First-principles data

At the DD-RSH-CAM level, interstitial Mn in C [Fd-3m] (remark: a lower state may be missing; this method missed its lab check) shows a maximum stable charge state, q_max of 1 e and a lowest thermodynamically stable charge state of -1 e.
At the r²SCAN+rVV10 level, a loss peak (mostly the O-H stretch of weakly hydrogen-bonded OH bonded to Si) in the infrared difference spectrum (after less before, reacting groups only, field normal to the surface, 20 cm-1 line width) of the step O-H* + MoOCl4 → O-MoOCl3* + HCl on α-cristobalite SiO2(101) surface with 4.9 single silanol groups per nm² (1.6 nm² cell) (remark: not checked against measurements; the product may have lower forms) shows an equivalent single-line IR intensity of the bleach (peak-height basis, per cell) of 68 km/mol.
According to DFT (PBEsol), the open [1-100] step on the (0001) surface of cobalt [P63/mmc, no. 194] (unreconstructed, one layer high, from the vicinal (1 1 -2 10) surface with terraces 6.1 Å wide, mean of two alternating steps, mean over the Co atoms with 11 neighbours within 2.92 Å) has an outward relaxation perpendicular to the vicinal surface relative to the bulk-terminated position of 0.05 angstrom, a mean bond strain with respect to the bulk crystal of -0.2 %, a centre of the occupied d band (εd − EF) of -2.22 eV and a site-resolved magnetic moment of 1.63 Bohr magnetons.
At the ωB97M-V//ωB97X-D3(BJ) level, the gas-phase dissociation SiCl(OMe)2⁻ → SiCl(OMe)⁻ + OCH3 (remark: not checked against measurements) shows a D(0 K) of 4.50 eV.
According to r²SCAN ΔSCF on r²SCAN+rVV10 geometries, a C atom (bonded to 3 H and Si; one of 3 alike) of intact adsorbed SiMe3(OMe) on bare Ru(0001) surface (coverage 0.99 per nm²) (remark: not checked against measurements; the hole is probably overscreened in this small cell; a charge-transfer final state, so the main line may lie higher) has a core-level C 1s binding-energy shift (relative to C bonded to 3 H and Si in gaseous SiMe3(OMe), after adding the adsorbate-free surface's work function) of 0.44 eV and a final-state (screening) part of the C 1s shift (relative to C bonded to 3 H and Si in gaseous SiMe3(OMe), after adding the adsorbate-free surface's work function) of -1.25 eV.
According to HSE06 hybrid DFT, polar orthorhombic (Pca21) HfO2 with Lu on 12.5% of the cation sites and Ta on 12.5% of the cation sites (stress-free, one quasi-random Hf24Lu4Ta4O64 cell) has a mean strain-clamped static permittivity, electronic plus ionic of 22.0, an ε11^S (static, a = long axis) of 19.4, a static dielectric tensor component ε22 at constant strain of 24.1 and an ε33^S (static, polar axis c) of 22.6.
At the ωB97M-V//ωB97X-D3(BJ) level, gaseous MoO (name: molybdenum monoxide) (remark: not checked against measurements) shows a vertical ionization potential of 7.65 eV and a vertical electron affinity of 1.17 eV.
According to HSE06 on r²SCAN geometries, copper interstitial at the Ga-core 90-degree Shockley partial in gallium(III) arsenide [F-43m, no. 216] (Burgers vector 1/6⟨112⟩, line along ⟨110⟩, glide plane (111), core structure: glide set, with the double-period reconstruction, one defect per 16.0 Å of line) (remark: not checked against measurements) has an equilibrium charge state q at the dislocation core for EF = E_VBM + Eg/2 of 1 e and an equilibrium charge state q in the bulk for EF = E_VBM + Eg/2 of 1 e.
At the scalar-relativistic PBE0 level, a free pair of neutral ruthenium and osmium atoms (lowest electronic state found, spin-unrestricted) (remark: unlike r2SCAN's) shows a number of unpaired electrons (nα − nβ) at r = 1.6 Å of 0.00 and a number of unpaired electrons (nα − nβ) at r = 1.8 Å of 0.00.
At the r2SCAN meta-GGA level, silicon solute at the Σ9 (114)[1-10] coincidence-site-lattice symmetric tilt boundary in bcc molybdenum (substituting for Mo 1.3 Å from the boundary plane, one solute atom per 0.84 nm²) (remark: this method missed its lab check) shows a segregation energy relative to a substitutional site in bulk Mo (negative = favorable segregation) of -0.55 eV.
According to HSE06 ΔSCF on r²SCAN geometries, a Zn atom (neighbours O at 1.87, 1.95, 2.01 and 2.08 Å; nearest metal In at 2.97 Å) in amorphous In-Zn-O with In:Zn = 5:1 (defect-free, quenched sample 2) (remark: not checked against measurements; a learned potential made the glass) has a ΔEB(Zn 2p) with respect to the pristine-film Zn average of -0.32 eV.
At the PBE0-D3(BJ) level, gaseous [LuI3]2 shows a permanent dipole moment of 0.01 D, an energy of the highest occupied molecular orbital of -7.77 eV, a computed HOMO–LUMO gap of 4.75 eV, a zero-point vibrational correction of 9.4 kJ mol⁻¹, a S°_298 of 606 J/(mol K) and a harmonic frequency of the mode with the highest IR intensity of 176 cm⁻¹.
According to rev-vdW-DF2, I atom transfer from adsorbed SiH2I to the Si-terminated TaSi2(10-12) surface, leaving SiH2* (remark: this method missed its lab check) has an activation energy (Ea) relative to the adsorbed reactant state of 0.20 eV.
According to LAK on r²SCAN geometries, nitrogen-doped diamond (Fd-3m, 1.56% of C sites substituted, 2.8×10²¹ cm⁻³) (periodic array of neutral dopants, at the undoped r2SCAN lattice, site symmetry 3m, no spin-orbit coupling) (remark: not checked against measurements) has a VBM shift upon doping, with host-core alignment of -0.029 eV, a valence-band-edge spectral weight after doping of 96 %, a N contribution to the valence band maximum of 3.8 %, a minority-minus-majority spin splitting of the valence band maximum (VBM) of 0.041 eV, a dopant-induced CB edge shift (host-core reference) of -0.109 eV and a spectral weight retained by the conduction band edge of 77 %.
At the DFT (PBEsol) level, wurtzite Zn0.67Mg0.33O with Al on 12.5% of the cation sites and compensating vacancies on 6.25% of the cation sites (stress-free, one quasi-random Zn23Mg16Al6O48 cell) (remark: not checked against measurements) shows a squared thickness-mode coupling factor k_t² of 16.5 %.
At the rev-vdW-DF2 level, the reaction MoOI* → MoI* + O* on Si-terminated hexagonal MoSi2(10-11) shows a length of the breaking Mo-O bond in the transition state of 2.74 angstrom, an imaginary frequency of the transition state (magnitude, rigid slab) of 134 cm⁻¹, a net Bader charge of the adsorbate at the transition state of -1.46 e and a ZPE correction to the forward barrier of -0.02 eV.
At the r2SCAN meta-GGA level, diffusion of the Co vacancy along the coincidence interface of B20 CoSi(001) with Ti-terminated TiN(111) (matched at 6:15 surface cells, rotated by 0°, TiN strained by 1.5% and -2.4%) (remark: this method missed its lab check; an idealized interface; the host has moments that may be an artifact; not relaxed in its magnetic state; the interface was relaxed in a higher electronic state) shows a [100] migration barrier of 2.77 eV and a [010] migration barrier of 2.77 eV.
At the r2SCAN meta-GGA level, an O atom (bonded to 2 In and 1 Ga; 3.71 Å from the defect) at interstitial H (charge -1; as a hydroxyl; nearest metals Zn at 2.5 Å, In at 2.5 Å, In at 2.7 Å, Zn at 2.7 Å and Zn at 2.8 Å) in InGaZnO4 quenched into the amorphous state at 270 K ps⁻¹ (remark: such values missed their lab check; a learned potential made the glass; the structure isn't a minimum in HSE06; it may ionize in a larger cell; metals trap two of the electrons, and in HSE06 such forms are almost never as stable as charge +1; includes a lasting rearrangement of the glass) shows a NQCC C_Q for ¹⁷O of 5.67 MHz and an asymmetry parameter of the nuclear quadrupole interaction of 0.54.
According to DFT-LDA, an antiparallel bilayer of SnS2 midway between AbC AcB and AbC BaC stacking (sites lettered from the bottom, anions in capitals) (remark: not checked against measurements) has a total energy relative to the AbC AcB stacking of 22.12 meV per unit cell and a van der Waals gap (distance between facing atomic planes) of 2.945 angstrom.
According to ωB97M-V//ωB97X-D3(BJ), the gas-phase dissociation InBr3(NCMe)⁺ → InBr3 + MeCN⁺ (NCMe: acetonitrile) (remark: not checked against measurements) has a D(0 K) of 3.58 eV.
At the DFT-LDA level, polar orthorhombic (Pca21) Hf0.5Zr0.5O2 with Sn on 12.5% of the cation sites (stress-free, one quasi-random Hf14Zr14Sn4O64 cell) (remark: not checked against measurements) shows a ⟨ε∞⟩ of 5.30.
According to HSE06 ΔSCF on r²SCAN geometries, an O atom (neighbours Zn at 1.86 Å (which has 4 O), In at 2.09 Å (5 O), In at 2.11 Å (6 O); 3.68 Å from the defect) at interstitial H (charge -1; as H on metal; nearest metals In at 1.8 Å, Ga at 2.4 Å, In at 2.6 Å, In at 3.2 Å and Zn at 3.4 Å) in amorphous oxide with a metal composition of In:Ga:Zn = 2:1:1 (remark: not checked against measurements; a learned potential made the glass; usually not the lowest form at this charge; includes a lasting rearrangement of the glass; without the cell's charged background, about 0.2 eV higher per unit of positive charge) has a ΔEB(O 1s) with respect to the pristine-film O average of -0.56 eV.
According to PBEsol ΔSCF on r²SCAN+rVV10 geometries, a C atom (in CH3; bonded to 3 H, and to Si of the surface; one of 3 alike) of reacted GaMe3 (split into Ga (on N) and 3 × CH3 (on Si)) on bare (0001) face of beta-Si3N4 (coverage 0.67 per nm²) (remark: its lab check passed, but had no case like this; the surface is metastable, as it has a lower form; other products may be lower) has a C 1s binding energy (referenced to the vacuum level of the adsorbate-free surface, calibrated to one measured line) of 289.49 eV.
At the RPBE//r²SCAN+rVV10 level, the reaction O-H* + MoO2Cl2 → O-MoO2Cl* + HCl (first ligand exchange) on bixbyite Y2O3(111) with a bridging hydroxyl coverage of 3.1 OH/nm² (1.94 nm² cell) (remark: not checked against measurements) shows an E_ads before reaction (negative = bound) of -1.33 eV, a reaction energy ΔE, separated reactants → separated products of -0.40 eV, a reaction energy for the lowest-energy site found, between separated reactants and separated products of -0.68 eV, a pre-desorption reaction energy, from separated reactants to adsorbed products of -0.47 eV and an energy required to desorb the gaseous product of 0.08 eV.
According to r²SCAN+rVV10, antipolar orthorhombic (Pbca) ZrO2 doped with 12.5 cat.% Fe, charge-compensated by oxygen vacancies on 3.12% of the O sites (stress-free, one quasi-random Zr28Fe4O62 cell) (remark: not checked against measurements) has a shortest axis of the pseudocubic unit cell of 5.018 angstrom, an intermediate pseudocubic lattice parameter of 5.070 angstrom and a longest pseudocubic axis of 5.224 angstrom.
According to LAK on r²SCAN geometries, an In atom (neighbours O at 2.13, 2.13, 2.20, 2.24, 2.25 and 2.26 Å; nearest metal Zn at 2.92 Å; 3.12 Å from the defect) at interstitial H (charge 0; as H on metal; nearest metals In at 2.4 Å, Zn at 2.7 Å, Zn at 2.8 Å, Zn at 3.0 Å and In at 3.1 Å) in amorphous oxide with a metal composition of In:Ga:Zn = 3:1:2 (remark: a learned potential made the glass; the structure isn't a minimum in HSE06; this form is never the stable one in HSE06) has a spin-up minus spin-down s-electron count in the atomic PAW sphere of -0.001 electrons, a p-projected spin density integrated over the atomic PAW sphere of -0.002 electrons and a d contribution to the atomic spin moment inside the PAW sphere of 0.000 electrons.
According to r²SCAN-D4/SMD//B3LYP-D4, aqueous Zr-O scission with HF2⁻ as the etching species (Zr(OH)3-OZr(OH)3 cluster for ZrO2) (3 further explicit waters, etchant at 1 mol/L, a path on which the metal first binds the new group) (remark: this method missed its lab check; the change with temperature is unreliable; the metal has fewer neighbors than in many solids, so may react far more easily than its film; the metal may hold too few waters; ωB97M-V's barriers on metals are below measured ones; forms with a further bridge, which can be much lower, were left out) has a log10 of the reaction rate per bond in 1/s from the Eyring equation at 80 °C with 1 M etchant of 5.5.
According to scalar-relativistic LDA, a free pair of neutral germanium and arsenic atoms (lowest electronic state found, head-on collision, by centre-of-mass energy) (remark: not checked against measurements) has a distance of closest approach at 1000 eV of 0.587 angstrom and a distance of closest approach at 3000 eV of 0.409 angstrom.
At the RPBE//rev-vdW-DF2 level, Cl transfer from ScCp2Cl* to AlI2* to form ScCp2* and AlClI2* on Al/Sc-terminated Al3Sc(111) shows an activation barrier with respect to the separately adsorbed reactants of 0.59 eV.
According to HSE06 on r²SCAN+rVV10 geometries, the antipolar Pbca phase of ZrO2 with 3.12% of the cations replaced by Al, another 3.12% by Ga and 1.56% of the O atoms removed for charge compensation (stress-free, one quasi-random Zr30AlGaO63 cell) (remark: not checked against measurements) has an energy difference from the polar Pca2_1 phase, E − E(Pca2_1) of 11.2 meV per formula unit.
According to DFT (PBEsol), Ge-alloyed polar Pca2₁ Hf0.5Zr0.5O2 with Ge on 6.25% of cation sites ((111) film at -1% biaxial strain, one quasi-random Hf15Zr15Ge2O64 cell, lowest unconstrained path found for polarization reversal in 32 formula units) (remark: not checked against measurements) has an energy barrier for polarization reversal of 13.6 meV per formula unit.
According to RPBE, the Σ13 (001) twist grain boundary in fcc Ir (remark: the same calculation in r2SCAN missed its lab check) has a γGB of 1.276 J/m².